First-principles data

Rb₂Li₂PbO₄ (No. 12) by HSE06 → calculated bandgap 2.99 eV
Li₄NiPtO₆ (No. 5) by r2SCAN+SOC → valence-band spin splitting 120 meV, spin-splitting coefficient αVB 0.35 eV Å, conduction-electron spin splitting 29 meV, linear spin-splitting coefficient of the conduction band 0.14 eV Å
BiMg₂HfO₆ (No. 146) by r2SCAN → spontaneous magnetization 0.097 T
Sr₂AlSbS₅ (No. 36) by HSE06 → calculated bandgap 2.35 eV
HfRu₆P₄ (No. 187) by r2SCAN → 450 nm reflectance 55 %, 550 nm reflectance 51 %, 633 nm reflectance 53 %, 650 nm reflectance 53 %
ordered Na₁.₅Li₀.₅NpN₃ (No. 12) by r2SCAN shifted to the HSE06 gap+SOC → n at 589 nm along the indicatrix axis 9° from the crystallographic c axis 2.33, RI at 589 nm (almost normal to the bc plane) 3.05, RI at 589 nm (along b) 3.67
Ti₈V₂Fe (No. 12) by r2SCAN → Ti 3d electron count per atom (filled states) 3.0, centre of gravity of the occupied Ti 3d states with respect to the Fermi energy -1.39 eV, V 3d electron count per atom (filled states) 3.9, centre of gravity of the occupied V 3d states with respect to the Fermi energy -1.34 eV, Fe 3d electron count per atom (filled states) 6.9, centre of gravity of the occupied Fe 3d states with respect to the Fermi energy -2.19 eV
Ir₂HfSi (No. 63) by r2SCAN → unscreened Drude plasma energy 3.34 eV, minimum principal-axis bare plasma energy ħω_p,min 2.43 eV, lowest volume plasmon energy Ep 22.95 eV, solar energy absorption of an opaque layer 48 %, luminous transmittance T_lum for a 10 nm thin film 23 %, width of the hyperbolic frequency range 0.00 eV
LaNiGe (No. 109) by r2SCAN → electric field gradient Vzz at La -5.12 ×10²¹ V/m², EFG asymmetry parameter η at the La site 0.62, absolute value of the nuclear quadrupole coupling constant of lanthanum 25.5 MHz, La NQR frequency ν_NQR (highest line) 5.24 MHz, electric field gradient Vzz at Ni 5.93 ×10²¹ V/m², EFG asymmetry parameter η at the Ni site 0.22
La₂YC₆ (No. 12) by r2SCAN → interband imaginary permittivity ε″ at 0.5 eV 20, interband imaginary permittivity ε″ at 0.75 eV 6.6, interband imaginary permittivity ε″ at 1 eV 2.8, interband imaginary permittivity ε″ at 1.25 eV 1.6, interband imaginary permittivity ε″ at 1.5 eV 1.1, interband imaginary permittivity ε″ at 2 eV 0.70
CePt₂In₂ (No. 11) by r2SCAN → nearest-neighbour bond length d(Pt–In) 2.72 Å, nearest-neighbour bond length d(Ce–Pt) 2.87 Å
K₆HgS₄ (No. 186) by r2SCAN+rVV10 → Pugh's ratio B/G 2.37, longitudinal wave velocity 3.69 km s⁻¹, shear wave velocity 1.92 km s⁻¹, average sound speed v_avg 2.15 km s⁻¹, T_Debye 207 K, minimum lattice thermal conductivity 0.44 W/mK
Nb₄SiBi₂ (No. 140) by r2SCAN → Nb-4d N(EF) per eV per Nb atom 0.88, Si-3p N(EF) per eV per Si atom 0.11, Bi-6s N(EF) per eV per Bi atom 0.027, Bi-6p N(EF) per eV per Bi atom 0.15
Sc₂RuGa₈ (No. 123) by r2SCAN → electric field gradient Vzz at Sc -0.53 ×10²¹ V/m², EFG asymmetry parameter η at the Sc site 0.00, absolute value of the nuclear quadrupole coupling constant of scandium 2.80 MHz, Sc NQR frequency ν_NQR (highest line) 0.600 MHz
K₃Ag₂PbCl₉ (No. 164) by r2SCAN+rVV10 → luminous transmittance T_lum for a 10 nm thin film 92 %, width of the hyperbolic frequency range 0.00 eV, average interband dielectric loss factor ε″ over the 800–2500 nm band 6.0
Pd₁₂CuB₄ (No. 204) by r2SCAN → plasma frequency 3.61 eV, rms Fermi velocity ⟨v_F²⟩^(1/2) 4.06 ×10⁵ m/s, bulk resistivity × electron mean free path 17.0 ×10⁻¹⁶ Ω m²
ordered Ta₀.₅Nb₁.₅Ru (No. 65) by r2SCAN → product of resistivity and electron mean free path along the least favourable axis 19.7 ×10⁻¹⁶ Ω m²
Sr₂Au₄Ga₃Sn (No. 115) by r2SCAN → nearest-neighbour bond length d(Au–Ga) 2.55 Å, nearest-neighbour bond length d(Au–Sn) 2.75 Å, nearest-neighbour bond length d(Sr–Au) 3.44 Å
Zr₄IrCu (No. 97) by r2SCAN → Zr-4d N(EF) per eV per Zr atom 1.16, Ir-5d N(EF) per eV per Ir atom 0.32, Cu-3d N(EF) per eV per Cu atom 0.12
V₂W (No. 227) by r2SCAN → calculated band gap with SOC 0.00 eV
Ba2Hg3Sb2 (C2/m) by r2SCAN+rVV10 → NN Hg–Hg separation 2.83 Å, nearest-neighbour bond length d(Hg–Sb) 3.00 Å, nearest-neighbour bond length d(Ba–Sb) 3.50 Å
Pd₂Te (No. 139) by r2SCAN → nearest-neighbour bond length d(Pd–Te) 2.70 Å
Hg₂PBrCl (No. 12) by r2SCAN+rVV10 → E above hull 0.0 meV atom⁻¹, cohesive energy of the solid 2.08 eV per atom, D_calc 7.42 g/cm³, DFT+SOC formation energy -0.519 eV per atom
LaAu₃Al₂ (No. 63) by r2SCAN → absolute value of the nuclear quadrupole coupling constant of aluminum 5.49 MHz, Al NQR frequency ν_NQR (highest line) 1.55 MHz
Sr3CaRu2O9 (P21/c) by r2SCAN → electron m* (∥ b) 2.4 m0, effective mass of electrons at an angle of 5° to the normal of the ab plane 3.3 m0, conduction-band effective mass at 5° from the a axis 11 m0
Cs2Ni2RhS4 (Fmmm) by r2SCAN+rVV10 → absolute value of the nuclear quadrupole coupling constant of nickel 46.6 MHz, Ni NQR frequency ν_NQR (highest line) 24.6 MHz, electric field gradient Vzz at Rh -13.7 ×10²¹ V/m², EFG asymmetry parameter η at the Rh site 0.28, electric field gradient Vzz at S 3.70 ×10²¹ V/m², EFG asymmetry parameter η at the S site 0.84
Zr₂CuGa₂ (No. 12) by r2SCAN → product of resistivity and electron mean free path along the least favourable axis 25.4 ×10⁻¹⁶ Ω m²
CsRbHgCl₄ (No. 11) by r2SCAN+rVV10 → average partial charge on cesium by Bader partitioning 0.88 e, average partial charge on rubidium by Bader partitioning 0.87 e, average partial charge on mercury by Bader partitioning 0.81 e, average partial charge on chlorine by Bader partitioning -0.64 e
SrMnO2Cl (Cmcm) by r2SCAN+U → formation enthalpy -2.55 eV per atom
Mg₄Au₃Bi (No. 166) by r2SCAN → unscreened Drude plasma energy 6.18 eV, lowest volume plasmon energy Ep 10.53 eV, localized surface plasmon resonance quality factor −ε1/ε2 at 633 nm 1.2, solar energy absorption of an opaque layer 24 %, luminous transmittance T_lum for a 10 nm thin film 24 %, width of the hyperbolic frequency range 0.00 eV
C₃₁H₃₂BrN₃O₃ (No. 1) by r2SCAN+rVV10 → B0 12 GPa
YZn₃Ga (No. 107) by r2SCAN → Bader volume averaged over Y sites 16.6 Å^3, Bader volume averaged over Zn sites 17.3 Å^3, Bader volume averaged over Ga sites 20.3 Å^3